{"compound": "AgInSeTe", "space_group": "I212121", "method": "GGA-PBEsol", "remark": "without LO-TO splitting", "highest zone-center phonon frequency [cm-1]": 190}
{"compound": "rubidium potassium sulfide (RbKS)", "space_group": "P4/nmm", "method": "GGA-PBEsol", "remark": "without LO-TO splitting", "highest zone-center phonon frequency [cm-1]": 199}
{"compound": "Mn-Pt-Cu compound MnPtCu2", "space_group": "I4/mmm", "method": "r²SCAN", "remark": "without LO-TO splitting", "highest zone-center phonon frequency [cm-1]": 237}
{"compound": "Ba2AsPS6", "space_group": "R3", "system": "at the lattice parameters of Ca2AsPS6", "method": "HSE06+D3(BJ)", "remark": "without LO-TO splitting", "highest zone-center phonon frequency [cm-1]": 659}
{"compound": "VB2 (vanadium diboride)", "space_group": "R-3m", "system": "ε_[0001] = +1.6%, uniaxial", "method": "GGA-PBEsol", "remark": "without LO-TO splitting", "highest zone-center phonon frequency [cm-1]": 1014}
{"compound": "Cd4S2SeTe", "space_group": "R3m", "system": "ε_[1-100] = +1.5%, uniaxial", "method": "PET-OMAD-S (machine-learned potential)", "remark": "without LO-TO splitting", "highest zone-center phonon frequency [cm-1]": 286}
{"compound": "In2Al4N3P3", "space_group": "P3m1", "method": "MACE-MPA-0 (machine-learned potential)", "remark": "without LO-TO splitting", "highest zone-center phonon frequency [cm-1]": 672}
{"compound": "MgLiCuSnS4", "space_group": "I-4", "system": "+1% biaxial strain in the (001) plane", "method": "HSE06", "remark": "without LO-TO splitting", "highest zone-center phonon frequency [cm-1]": 371}